Simulation summary

Task: estimate the MS-B86bl result for CV2 (space group P-3m1, No. 164).
Answer: density of states within about 0.2 eV of the Fermi level 0.431 states/eV per atom